First-principles data

MnCoPtNi (Pmmm), +3% biaxial strain in the (001) plane by PBE -> atomic volume 13.1 Å³ per atom